Computed values

- Al24SnGe4TcO48 [C2/m]: r2SCAN shear modulus μ 104 GPa, Young's modulus (Y) 263 GPa
- Ga<sub>3</sub>Sn<sub>4</sub>Sb<sub>3</sub>O<sub>20</sub> [Cmm2]: LDA shear modulus μ 100 GPa, Young's modulus (Y) 259 GPa
- LuB [Cmcm]: r2SCAN shear modulus μ 64 GPa, Young's modulus (Y) 151 GPa
- Al<sub>2</sub>Mo<sub>3</sub>N<sub>6</sub> [P6<sub>3</sub>22]: r2SCAN shear modulus μ 207 GPa, Young's modulus (Y) 500 GPa
- Na<sub>2</sub>CaOs<sub>4</sub>P<sub>4</sub> [I4/mmm]: r2SCAN shear modulus μ 54 GPa, Young's modulus (Y) 135 GPa
- Ni21In14Sn5Sb2 [P6/mmm]: r2SCAN shear modulus μ 50 GPa, Young's modulus (Y) 131 GPa
- Ta2WMo2O14 [P-1]: r²SCAN+rVV10 shear modulus μ 39 GPa, Young's modulus (Y) 84 GPa
- CaMgO2 [Pnma]: r2SCAN shear modulus μ 77 GPa, Young's modulus (Y) 193 GPa